- monoclinic TaMo4S10 [Cm, monoclinic]: r²SCAN+D3(BJ) a 12.23 angstrom, cell length b 3.213 angstrom, c lattice constant 14.31 angstrom